Calculated properties

Formula  Symmetry  Case  Functional  Result
Sn6SiO8  P6_3mc  -  DFT (r2SCAN)  calculated band gap 2.1 eV
PdSrTeO6  P312  (11-20) slab, top layer a half layer of O, then a half layer of O and O  DFT (r2SCAN)  energy of filled surface states above the top of the valence band 0.27 eV; unoccupied surface-state position below the conduction band edge 1.43 eV; scalar surface stress ½ Tr f (positive if tensile) -0.1 N/m
Au4MgY  C2/m  (001) slab, top layer a half layer of Mg, then Au  DFT (r2SCAN)  scalar surface stress ½ Tr f (positive if tensile) 0.7 N/m
Bi5Zr2O12  C2/m  (20-1) surface, ending in half a plane of Bi over Bi and 2 O  DFT (r2SCAN)  outward relaxation of surface Bi atoms relative to the slab center -0.25 Å